First-principles data

r2SCAN meta-GGA run on SrAg9Zn3 [C2/m] finished: unscreened plasma energy of free electrons = 6.06 eV, least unscreened plasma energy over polarisations = 5.84 eV, lowest plasmon = 7.46 eV, plasmonic quality −ε1/ε2 at 633 nm = 1.8, sunlight absorbed by an opaque piece = 18 %, daylight through a 10 nm film = 35 %
r2SCAN meta-GGA run on Ca7Ga3N2 [Cmmm] finished: mean Bader basin volume (Ca) = 15.2 Å³, mean Bader basin volume (Ga) = 43.4 Å³, mean Bader basin volume (N) = 20.0 Å³